First-principles data

the elementary reaction Ta(NH)Br3* + H* → Ta(NH)Br2* + HBr* on ε-TaN(10-11) with N termination was studied in harmonic transition-state theory on rev-vdW-DF2 (remark: this method missed its lab check on barriers; the path may rise further; only an estimate, as no saddle converged), where its log10 of the forward rate constant in s⁻¹ at 200 °C, per site at unit coverages equals -32.9, its log10 of the forward rate constant in s⁻¹ at 300 °C, per site at unit coverages equals -24.4, its log10 of the forward rate constant in s⁻¹ at 400 °C, per site at unit coverages equals -18.3 and its log10 of the reverse rate coefficient in s⁻¹ per surface site at 300 °C, for unit coverages of the reacting species equals -10.8.
La1 Rh1 Zn1 in Pnma (r2SCAN structure, axes b < a < c) was studied in HSE06 + Boltzmann transport with a constant mean free path (remark: the same calculation in r2SCAN missed its lab check; so anisotropic that a polycrystal's value can lie far from the mean), where its apparent charge-carrier density from the modulus of the mean Hall constant at 295 K equals 1.43 ×10²² cm⁻³ and its ratio of Hall mobility to mean free path (in nm) at 295 K equals 1.82 cm²/Vs.
Within LAK on r²SCAN geometries, an O atom (bonded to 2 In and 1 Zn at 1.93 to 2.26 Å) in a-InGaZnO (In:Ga:Zn = 3:1:2) (defect-free, quenched sample 5) (remark: such values missed their lab check; a learned potential made the glass; the sign means little, as η is near 1) is found to have a ¹⁷O quadrupole coupling constant (C_Q) of -2.93 MHz.
Within r²SCAN on HSE06 geometries, a B monovacancy in BN (boron nitride) in F-43m (charge 0, spin 3/2, about Td symmetry, nucleus: B with 4 N at 1.56 Å, 2.88 Å from the atom with the most spin, mean of 12 alike) is found to have a nuclear quadrupole coupling constant of ¹¹B of 0.01 MHz and a ∫(ρ↑ − ρ↓) dV over the atom's Voronoi cell of -0.002 electrons.
Within HSE06 on r²SCAN geometries, H-substituted In2O3 (Ia-3, 4.17% of the O sublattice, dopant concentration 1.9×10²¹ cm⁻³) (periodic array of neutral dopants, at the undoped r2SCAN lattice, no spin-orbit coupling) (remark: this method missed its lab check; the Fermi level is uncertain) is found to have an EF − E_VBM of 4.190 eV and an energy upshift ΔE of the fundamental absorption edge of 1.629 eV.
Interstitial Fe in diamond cubic Si in Fd-3m (net spin 3 μB at charge +1 and 2 μB at charge 0) was studied in r²SCAN + one-dimensional multiphonon theory with HSE06 coupling (remark: this level is far from its measurements; from an extrapolated curve; other routes probably dominate; such values missed their lab check badly, and real capture can be far faster), where its electron capture cross-section σn at 300 K via direct multiphonon emission, defect charge q = +1 before capture equals 5.2e-24 cm².
Within transition-state theory on RPBE//r²SCAN+rVV10, the reaction NH3(g) → NH2* + H* (dissociative adsorption) at the two atoms of one dimer (bare Ge and bare Ge) on otherwise hydrogen-covered silicon (001)-(2×1) surface (2.36 nm² cell) (remark: r2SCAN+rVV10 missed its lab check on barriers) is found to have a log10 of the surface reaction rate constant in s⁻¹, starting from the adsorbed state, at 800 °C of 6.9 and a log10 of the surface reaction rate constant in s⁻¹, starting from the adsorbed state, at 1000 °C of 7.7.
Within DFT (r2SCAN), Cu substituting for Ni at the Σ3 (112)[1-10] symmetric tilt grain boundary in CsCl-type NiAl (1.24 solute atoms per nm²) (remark: not checked against measurements) is found to have an E_seg (best site, relative to the matching site in bulk NiAl, negative if bound) of -0.15 eV.
the appearance of Br⁺ from gaseous WOBr2 under electron impact (co-products: WOBr + 2 e⁻) was studied in B2GP-PLYP-D3(BJ)//ωB97X-D3(BJ) (remark: not checked against measurements; a ground state's spin is unsure), where its thermodynamic threshold (T = 0 K) equals 15.83 eV.
wurtzite GaN with Sc on 16.7% of the cation sites ((0001) film at -2% biaxial strain, one quasi-random Ga40Sc8N48 cell) was studied in DFT (r2SCAN) (remark: not checked against measurements), where its a lattice parameter equals 3.177 Å and its unit-cell dimension along the c axis equals 5.282 Å.
Within RPBE, diffusion of the Si self-interstitial along the coincidence interface of tetragonal MoSi2(110) with N-terminated wurtzite AlN(000-1) (matched at 4:9 surface cells, rotated by 0.1°, AlN strained by -2.8% and -3.1%) (remark: the same calculation in r2SCAN missed its lab check; an idealized interface) is found to have a segregation energy relative to the same defect in bulk MoSi2 (negative = favourable) of -5.11 eV.
Within r²SCAN+rVV10//rev-vdW-DF2, SiH3OC(CH3)(CHC(CH3)(O)) adsorbed on Si-terminated NiSi2(111) (remark: the same calculation in rev-vdW-DF2 missed its lab check; a lower, chelated state may have been missed) is found to have an Ead (negative = bound) of -1.96 eV and an energy of formation from CH4(g), H2O(g), SiH4(g) and H2(g) of 3.87 eV.
Within DD-RSH-CAM, a substitutional Pd impurity at the Zr site in ZrO2 (zirconium oxide) in P42/nmc is found to have a minimum Pd–O interatomic distance in charge state -1 of 1.96 Å, a displacement of Pd from the lattice site in charge state -1 of 0.43 Å, a minimum Pd–O interatomic distance in charge state -2 of 1.94 Å, a displacement of Pd from the lattice site in charge state -2 of 1.07 Å, a minimum Pd–O interatomic distance in charge state -3 of 2.10 Å and a displacement of Pd from the lattice site in charge state -3 of 0.89 Å.
Within r²SCAN+rVV10, lone V atom on a substrate-free h-BN monolayer with a four-atom hole left by taking out one B and its three nearest neighbours (where it lands) is found to have a Bader partial charge of vanadium of 0.83 e, a Hirshfeld spin population of V, N↑ − N↓ of 3.46 Bohr magnetons, a total magnetisation of 5 Bohr magnetons and a nearest-neighbor V–B distance of 2.40 Å.
the abstraction reaction WF6 + SiH3 → WF5 + SiH3F in the gas phase was studied in transition-state theory with Eckart tunneling on PW6B95-D3(BJ)//ωB97X-D3(BJ) (remark: not checked against measurements; strong spin-orbit coupling is left out), where its log10 k_HPL at 100 °C (k in cm³/molecule/s) equals -15.0, its log10 k_HPL at 200 °C (k in cm³/molecule/s) equals -14.5, its log10 k_HPL at 300 °C (k in cm³/molecule/s) equals -14.1 and its log10 k_HPL at 400 °C (k in cm³/molecule/s) equals -13.8.
An In atom (bonded to 5 O; 3.66 Å from the defect) at an O vacancy (charge 0; the missing O was bonded to 4 In; nearest metals In at 1.8 Å, In at 2.0 Å, In at 2.8 Å, In at 2.8 Å and In at 3.7 Å) in amorphous oxide of In and Zn in the atomic ratio 5:1 was studied in HSE06 on r²SCAN geometries (remark: such values missed their lab check, which had only other elements; a learned potential made the glass; the structure isn't a minimum in HSE06; it may ionize in a larger cell; includes a lasting rearrangement of the glass), where its QCC C_Q for In-115 equals -158 MHz.
Within HSE06 on r²SCAN geometries, an In atom (neighbours O at 2.09, 2.14, 2.14, 2.18, 2.19 and 2.47 Å; nearest metal In at 3.24 Å; 4.74 Å from the defect) at an O vacancy holding one H (charge 0; as H on metal; the missing O was bonded to 2 In and 1 Ga; nearest metals In at 2.0 Å, In at 2.1 Å, In at 3.4 Å, In at 3.5 Å and In at 3.7 Å) in amorphous oxide of In and Ga in the atomic ratio 3:1 (remark: a learned potential made the glass; this form is never the stable one in HSE06) is found to have an atomic s spin population ρs in the PAW sphere of 0.002 electrons, a p-orbital spin population in the atom's PAW sphere of 0.001 electrons and a d-orbital spin population in the atom's PAW sphere of 0.001 electrons.
polar orthorhombic (Pca21) HfO2 with Mn on 6.25% of the cation sites and compensating vacancies on 3.12% of the O sites (stress-free, one quasi-random Hf30Mn2O62 cell, uniform polarization reversal with oxygen crossing the cation planes, through Pbcm) was studied in DFT (LDA) (remark: not checked against measurements), where its polarisation switching barrier equals 147.5 meV per formula unit, its total energy change on polarization reversal with the dopant configuration frozen equals 0.1 meV per formula unit and its half of the polarisation reversal 2P_s along the c-axis equals 64.9 μC/cm2.
Within harmonic transition-state theory on rev-vdW-DF2, PF3* dissociation to PF2* + F* at the (111) surface of iridium (remark: this method missed its lab check on barriers) is found to have a base-10 logarithm of the forward reaction rate constant in s⁻¹ at 200 °C of -1.4, a base-10 logarithm of the forward reaction rate constant in s⁻¹ at 300 °C of 1.0, a base-10 logarithm of the forward reaction rate constant in s⁻¹ at 400 °C of 2.8, a log10 of the reverse rate coefficient in s⁻¹ per surface site at 300 °C, for unit coverages of the reacting species of 5.9 and a log10 of the probability of reaction per surface impingement from the gas at 300 °C of -0.1.
Within PBEsol (partly with r²SCAN force constants) + T-matrix and Boltzmann transport, a substitutional Ge impurity at the As site in GaAs (gallium(III) arsenide) (charge -1, no free-carrier scattering, 1e20 defects/cm³) (remark: the same calculation in r2SCAN missed its lab check on dopants that give free carriers; the change in the bonds probably reaches beyond the atoms calculated) is found to have a mode-averaged phonon scattering rate at 0.5 THz due solely to defect-induced mass disorder of 1.5e-05 ns⁻¹, a mode-averaged phonon scattering rate at 1 THz due solely to defect-induced mass disorder of 0.00029 ns⁻¹, a mode-averaged phonon scattering rate at 1.5 THz due solely to defect-induced mass disorder of 0.0026 ns⁻¹, a mode-averaged phonon scattering rate at 2 THz due solely to defect-induced mass disorder of 0.018 ns⁻¹, a mode-averaged phonon scattering rate at 3 THz due solely to defect-induced mass disorder of 0.024 ns⁻¹ and a mode-averaged phonon scattering rate at 4 THz due solely to defect-induced mass disorder of 0.0096 ns⁻¹.
Within HSE06-D3(BJ)//r²SCAN+rVV10, the reaction Ge-H* + Hf(NMe2)4 → Ge-Hf(NMe2)3* + HNMe2 (ligand exchange on a hydrogen-ended surface) on Ge(111), with one H on each top Ge atom (1.25 nm² cell) (remark: not checked against measurements) is found to have a reactant adsorption energy (negative if bound) of -0.78 eV, an energy of reaction between isolated reactants and isolated products of -0.72 eV, a pre-desorption reaction energy, from separated reactants to adsorbed products of -1.07 eV and an E_des (product) of 0.35 eV.
Within optB88-vdW//rev-vdW-DF2, the (310) face of Al1 Cu1 in C2/m (outer planes as cut: Cu/Cu/Al/Al at depths of 0.0/0.3/0.6/0.7 Å, axes: 12.1 × 4.1 × 6.9 Å) (remark: not checked against measurements) is found to have a workfunction of 4.60 eV.
ZnEt2 adsorbed on bare rutile TiO2(110) (coverage 0.87 per nm², intact) was studied in ωB97M-V//r²SCAN+rVV10 (remark: not checked against measurements; depends on the slab's thickness; at best metastable, as a reacted form is lower in r2SCAN+rVV10), where its energy of adsorption, negative when adsorption is favorable equals -1.02 eV.
Within ωB97X-D3(BJ), the transition state of the gas-phase reaction Al(CH3CH(CH3)O)(CH3)2 + cyclo[OSiH2OSiH2OSiH2] → Al(OSiH2OSiH2OSiH2CH3)(CH3CH(CH3)O)(CH3) (singlet path; second reactant: a molecular model of a siloxane ring of three Si; surface modeled: silica) is found to have a magnitude of ν_imag of 173 cm⁻¹, an Al–Si bond length (additional bond between the reactants) of 2.83 Å, an Al-Si MBO (additional reactant–reactant bond) of 0.13 and a Hirshfeld charge of the first reactant fragment of 0.08 e.
Within ωB97M-V//ωB97X-D3(BJ), gaseous CH3NC(CH3)CHCCH3 (remark: not checked against measurements) is found to have an adiabatic electron affinity of 1.28 eV.
A Si dangling bond (backed by three O) (charge 0; spin moment 1 μB; 3.6 Å into the amorphous SiO2 from the interface; nearest its centre are Si at 0.0 Å, O at 1.6 Å and O at 1.6 Å) in a stack of SiO2 on Si(001) under 1.5% biaxial tension was studied in PBEsol on HSE06 geometries (remark: atoms' shifts narrowly missed their lab check; one small model of the interface), where its defect-induced initial-state Si 2p core-level shift for one atom 0.0 Å from the defect center equals 0.27 eV, its defect-induced O 1s BE shift without final-state effects (mean of 2 atoms 1.6 Å from the defect center) equals 0.11 eV, its defect-induced initial-state O 1s core-level shift for one atom 1.7 Å from the defect center equals 0.12 eV, its defect-induced initial-state Si 2p core-level shift for one atom 3.0 Å from the defect center equals 0.02 eV, its defect-induced Si 2p BE shift without final-state effects (mean of 2 atoms 3.2 Å from the defect center) equals 0.02 eV and its defect-induced initial-state O 1s core-level shift for one atom 3.5 Å from the defect center equals 0.00 eV.
Within optB88-vdW//rev-vdW-DF2, the H-elimination step cyclo[CH2CH2CH2CH2CHCH]* → cyclo[CH2CH2CH2CHCHCH]* + H* on an Mo(321) slab (remark: the same calculation in rev-vdW-DF2 missed its lab check) is found to have a barrier height from the adsorbed reactant to the transition state of 0.28 eV and an apparent activation energy relative to the gas-phase reactant of -1.54 eV.
The reaction HF(g) → HF(surface, split or whole) on rearranged F-bearing amorphous SiO2 surface at an adsorbed HF coverage of 0.7 nm⁻² (1.45 nm² cell) was studied in RPA@PBEsol//r²SCAN+rVV10 (remark: not checked against measurements; a rebuilt layer, which a real surface needn't reach; one patch of a glass that a learned potential made), where its ΔEr averaged over coverage from 0 to this value equals -0.97 eV.
Within r²SCAN+rVV10, an unsupported 5-cation-layer (111) slab cleaved from ferroelectric o-Hf0.5Zr0.5O2 (Pca21) (polar axis c, Hf and Zr in alternate planes, 1×2 cell, with 1 × (F⁻ added on the positive face and O replaced by F on the negative face) per 91 Å² cell) (remark: not checked against measurements) is found to have an E_rel of the parent crystal (reference: bulk monoclinic P21/c) of 38.7 meV per cation, an E_vac at the face with positive polarisation charge referenced to E_vac at the face with negative polarisation charge of -0.58 eV and an ionization potential change ΔI compared with the bare slab (bulk valence band top to vacuum level, both faces averaged) of 0.15 eV.
Within LAK on r²SCAN geometries, a Zn atom (bonded to 5 O; 3.94 Å from the defect) at an O vacancy holding two H (charge +2; as one H on metal and a hydroxyl; the missing O was bonded to 2 Ga and 1 Zn; nearest metals Ga at 1.8 Å, Zn at 1.9 Å, Ga at 2.4 Å, In at 2.8 Å and Zn at 3.6 Å) in InGaZnO4 (amorphous, quench rate = 270 K/ps) (remark: such values missed their lab check; a learned potential made the glass; includes a lasting rearrangement of the glass) is found to have a ⁶⁷Zn quadrupolar coupling constant C_Q of -20.3 MHz.
the oxidation of the Si-Ge bond in the SiGe cluster model SiH(GeH3)(OH)-GeH3 by aqueous peracetic acid (3 further explicit waters, etchant at 1 mol/L, multistep oxidation) was studied in r²SCAN-D4/SMD//B3LYP-D4 (remark: this method missed its lab check), where its G_rel of the reactant complex (RC) at 25 °C, with the infinitely separated reactants set to zero equals 14.5 kJ/mol, its relative Gibbs energy of intermediate 1 (adduct, 25 °C, separated reactants = 0) equals 55.2 kJ/mol, its ΔG of the second intermediate vs. separated reactants (adduct, 25 °C) equals 34.9 kJ/mol, its Gibbs energy of the third transition state relative to the separated reactants (Si-O forms, Ge-O forms, Si-Ge breaks and O-O breaks, 25 °C) equals 38.7 kJ/mol and its Gibbs free energy of the product complex relative to the separated reactants at 25 °C equals -427.8 kJ/mol.
Within RPBE on r²SCAN geometries, substitutional indium on an titanium site in a-TiN (mean over sites) (remark: not checked against measurements; a learned potential made the glass) is found to have a ΔE_sub, reference: bulk In, bulk Ti of 4.18 eV.